{"formula": "gaseous Sr(dmp)2", "case": "dmp: 3-dimethylaminopropyl", "xc": "PBE0-D3(BJ)", "dipole moment [D]": 5.37, "HOMO energy [eV]": -4.12, "calculated HOMO-LUMO gap [eV]": 3.23, "zero-point energy [kJ/mol]": 864.3, "standard entropy at 298 K [J/(mol K)]": 577, "harmonic wavenumber of the strongest infrared band [cm-1]": 2956}
{"formula": "gaseous Al(SiH3)Cl2", "xc": "PBE0-D3(BJ)", "dipole moment [D]": 1.55, "HOMO energy [eV]": -8.33, "calculated HOMO-LUMO gap [eV]": 6.43, "zero-point energy [kJ/mol]": 72.5, "standard entropy at 298 K [J/(mol K)]": 348, "harmonic wavenumber of the strongest infrared band [cm-1]": 848}
{"formula": "gaseous ZnCl(OSiH3)", "xc": "PBE0-D3(BJ)", "dipole moment [D]": 0.23, "HOMO energy [eV]": -8.56, "calculated HOMO-LUMO gap [eV]": 6.95, "zero-point energy [kJ/mol]": 79.6, "standard entropy at 298 K [J/(mol K)]": 348, "harmonic wavenumber of the strongest infrared band [cm-1]": 1047}
{"formula": "gaseous ZnClI", "xc": "ωB97X-D3(BJ)", "dipole moment [D]": 0.82}
{"formula": "gaseous MoH(OH)Cl3", "xc": "ωB97X-D3(BJ)", "dipole moment [D]": 3.24}
{"formula": "pair of neutral Se and Os atoms in vacuum", "case": "lowest-energy state found, μ > 0 for Os(δ+) polarity", "xc": "scalar-relativistic r2SCAN", "dipole moment (0.35 Å apart) [D]": -1.11, "dipole moment (0.4 Å apart) [D]": 0.65, "dipole moment (0.45 Å apart) [D]": -1.37, "dipole moment (0.5 Å apart) [D]": -4.28, "dipole moment (0.6 Å apart) [D]": -3.76, "dipole moment (0.7 Å apart) [D]": -3.10}
{"formula": "gaseous In(C5Me5)", "case": "name: (pentamethylcyclopentadienyl)indium", "xc": "ωB97M-V without VV10//ωB97X-D3(BJ)", "dipole moment [D]": 0.25}
{"formula": "gaseous CF2ClCF2Cl", "case": "name: 1,2-dichlorotetrafluoroethane", "xc": "ωB97M-V without VV10//ωB97X-D3(BJ)", "dipole moment [D]": 0.00, "mean static electronic polarizability [Å³]": 8.64}
{"formula": "pair of neutral S and As atoms in vacuum", "case": "lowest-energy state found, μ > 0 for As(δ+) polarity", "xc": "scalar-relativistic r2SCAN", "dipole moment (1.1 Å apart) [D]": -0.73, "dipole moment (1.2 Å apart) [D]": -0.81, "dipole moment (1.3 Å apart) [D]": -0.76, "dipole moment (1.4 Å apart) [D]": -0.60, "dipole moment (1.5 Å apart) [D]": -0.37, "dipole moment (1.6 Å apart) [D]": -0.09}
{"formula": "gaseous AlF3(NCMe)", "case": "name: (acetonitrile)trifluoroaluminium", "xc": "ωB97M-V without VV10//ωB97X-D3(BJ)", "dipole moment [D]": 9.86}
{"formula": "gaseous AsH2(SMe)", "case": "name: (methanethiolato)arsine", "xc": "ωB97M-V without VV10//ωB97X-D3(BJ)", "dipole moment [D]": 1.61}
{"formula": "gaseous MgMe2", "xc": "PBE0-D3(BJ)", "dipole moment [D]": 0.01, "HOMO energy [eV]": -6.47, "calculated HOMO-LUMO gap [eV]": 5.78, "zero-point energy [kJ/mol]": 179.4, "standard entropy at 298 K [J/(mol K)]": 306, "harmonic wavenumber of the strongest infrared band [cm-1]": 588}
{"formula": "pair of neutral Ni and Nb atoms in vacuum", "case": "lowest-energy state found, μ > 0 for Nb(δ+) polarity", "xc": "scalar-relativistic r2SCAN", "dipole moment (0.25 Å apart) [D]": -1.11, "dipole moment (0.3 Å apart) [D]": 1.59, "dipole moment (0.35 Å apart) [D]": 0.67, "dipole moment (0.4 Å apart) [D]": -0.55, "dipole moment (0.45 Å apart) [D]": 2.95, "dipole moment (0.5 Å apart) [D]": 2.25}
{"formula": "gaseous Hf(CH2tBu)(NMe2)3", "xc": "PBE0-D3(BJ)", "dipole moment [D]": 1.59, "HOMO energy [eV]": -6.05, "calculated HOMO-LUMO gap [eV]": 5.72, "zero-point energy [kJ/mol]": 1028.2, "standard entropy at 298 K [J/(mol K)]": 670, "harmonic wavenumber of the strongest infrared band [cm-1]": 2969}
{"formula": "pair of neutral Nb and Mo atoms in vacuum", "case": "lowest-energy state found, μ > 0 for Mo(δ+) polarity", "xc": "scalar-relativistic r2SCAN", "dipole moment (1.3 Å apart) [D]": -0.75, "dipole moment (1.4 Å apart) [D]": -0.62, "dipole moment (1.5 Å apart) [D]": -0.49, "dipole moment (1.6 Å apart) [D]": -0.39, "dipole moment (1.8 Å apart) [D]": -0.23, "dipole moment (2 Å apart) [D]": -0.27}
{"formula": "gaseous Hf(OMe)3(OiPr)", "xc": "PBE0-D3(BJ)", "dipole moment [D]": 0.22, "HOMO energy [eV]": -7.45, "calculated HOMO-LUMO gap [eV]": 7.18, "zero-point energy [kJ/mol]": 581.5, "standard entropy at 298 K [J/(mol K)]": 598, "harmonic wavenumber of the strongest infrared band [cm-1]": 1230}
{"formula": "gaseous Hf(NMe2)3(acac)", "case": "acac: acetylacetonato", "xc": "PBE0-D3(BJ)", "dipole moment [D]": 3.44, "HOMO energy [eV]": -5.36, "calculated HOMO-LUMO gap [eV]": 3.73, "zero-point energy [kJ/mol]": 937.8, "standard entropy at 298 K [J/(mol K)]": 682, "harmonic wavenumber of the strongest infrared band [cm-1]": 1660}
{"formula": "an isolated pair of neutral Li and B atoms", "case": "lowest electronic state found, positive if the B end is positive", "xc": "scalar-relativistic r2SCAN", "dipole moment (1.2 Å apart) [D]": -3.37, "dipole moment (1.3 Å apart) [D]": -3.37, "dipole moment (1.4 Å apart) [D]": -3.46, "dipole moment (1.5 Å apart) [D]": -3.64, "dipole moment (1.6 Å apart) [D]": -3.89, "dipole moment (1.8 Å apart) [D]": -5.29}
{"formula": "pair of neutral Ca and Ge atoms in vacuum", "case": "lowest-energy state found, μ > 0 for Ge(δ+) polarity", "xc": "scalar-relativistic r2SCAN", "dipole moment (0.5 Å apart) [D]": -1.49, "dipole moment (0.6 Å apart) [D]": -2.49, "dipole moment (0.7 Å apart) [D]": -2.90, "dipole moment (0.8 Å apart) [D]": -3.23, "dipole moment (0.9 Å apart) [D]": -5.01, "dipole moment (1 Å apart) [D]": -6.07}
{"formula": "pair of neutral Ar and Hf atoms in vacuum", "case": "lowest-energy state found, μ > 0 for Hf(δ+) polarity", "xc": "scalar-relativistic r2SCAN", "dipole moment (0.7 Å apart) [D]": -2.67, "dipole moment (0.8 Å apart) [D]": -1.33, "dipole moment (0.9 Å apart) [D]": 0.04, "dipole moment (1 Å apart) [D]": -1.72, "dipole moment (1.1 Å apart) [D]": -0.94, "dipole moment (1.2 Å apart) [D]": -0.20}
{"formula": "gaseous GeCl3(OtBu)", "case": "name: (tert-butoxy)trichlorogermane", "xc": "ωB97M-V without VV10//ωB97X-D3(BJ)", "dipole moment [D]": 2.55}
{"formula": "gaseous SiH(NEt2)", "case": "name: (diethylamido)hydridosilicon", "xc": "ωB97M-V without VV10//ωB97X-D3(BJ)", "dipole moment [D]": 2.21}
{"formula": "gaseous ZnC7H14O, the monomer of Zn4(C5H9O)4(Et)4 (C5H9O has SMILES [O-]C1CCCC1)", "case": "from the crystal with space group P21, 2 formula units per primitive cell", "xc": "rev-vdW-DF2", "dipole moment [D]": 1.57}
{"formula": "gaseous Pd(dmae)2", "case": "dmae: 2-dimethylaminoethoxo", "xc": "PBE0-D3(BJ)", "dipole moment [D]": 0.44, "HOMO energy [eV]": -5.18, "calculated HOMO-LUMO gap [eV]": 4.89, "zero-point energy [kJ/mol]": 765.0, "standard entropy at 298 K [J/(mol K)]": 496, "harmonic wavenumber of the strongest infrared band [cm-1]": 3015}
{"formula": "gaseous ZnC7H20N2Si, the monomer of Zn2(C5H15N2Si)2(Et)2 (C5H15N2Si has SMILES CN(C)[N-][Si](C)(C)C)", "case": "from the crystal with space group P-1, 1 formula unit per primitive cell, an ordered model of a disordered crystal", "xc": "rev-vdW-DF2", "dipole moment [D]": 0.85}
{"formula": "gaseous BH3", "xc": "PBE0-D3(BJ)", "dipole moment [D]": 0.00, "HOMO energy [eV]": -9.92, "calculated HOMO-LUMO gap [eV]": 7.94, "zero-point energy [kJ/mol]": 68.6, "standard entropy at 298 K [J/(mol K)]": 188, "harmonic wavenumber of the strongest infrared band [cm-1]": 2695}
{"formula": "gaseous LaCp2(OEt)", "xc": "PBE0-D3(BJ)", "dipole moment [D]": 0.81, "HOMO energy [eV]": -6.33, "calculated HOMO-LUMO gap [eV]": 5.08, "zero-point energy [kJ/mol]": 618.7, "standard entropy at 298 K [J/(mol K)]": 544, "harmonic wavenumber of the strongest infrared band [cm-1]": 1173}
{"formula": "pair of neutral Kr and Rh atoms in vacuum", "case": "lowest-energy state found, μ > 0 for Rh(δ+) polarity", "xc": "scalar-relativistic r2SCAN", "dipole moment (1.3 Å apart) [D]": 0.90, "dipole moment (1.4 Å apart) [D]": 0.90, "dipole moment (1.5 Å apart) [D]": 0.79, "dipole moment (1.6 Å apart) [D]": 0.63, "dipole moment (1.8 Å apart) [D]": 0.69, "dipole moment (2 Å apart) [D]": 0.21}
{"formula": "gaseous LaCp2Et", "xc": "PBE0-D3(BJ)", "dipole moment [D]": 0.57, "HOMO energy [eV]": -5.51, "calculated HOMO-LUMO gap [eV]": 4.32, "zero-point energy [kJ/mol]": 599.9, "standard entropy at 298 K [J/(mol K)]": 521, "harmonic wavenumber of the strongest infrared band [cm-1]": 783}
{"formula": "gaseous Al(CH3CH(CH2)CH3)2(dmap)", "case": "dmap: 1-dimethylamino-2-propoxide", "xc": "PBE0-D3(BJ)", "dipole moment [D]": 4.75, "HOMO energy [eV]": -6.22, "calculated HOMO-LUMO gap [eV]": 5.81, "zero-point energy [kJ/mol]": 1093.7, "standard entropy at 298 K [J/(mol K)]": 616}
{"formula": "gaseous SiH2INHNH2", "xc": "ωB97X-D3(BJ)", "dipole moment [D]": 1.15}
{"formula": "an isolated pair of neutral Cl and Br atoms", "case": "lowest electronic state found, positive if the Br end is positive", "xc": "scalar-relativistic r2SCAN", "dipole moment (1.1 Å apart) [D]": -0.51, "dipole moment (1.2 Å apart) [D]": -0.50, "dipole moment (1.3 Å apart) [D]": -0.43, "dipole moment (1.4 Å apart) [D]": -0.33, "dipole moment (1.5 Å apart) [D]": -0.21, "dipole moment (1.6 Å apart) [D]": -0.09}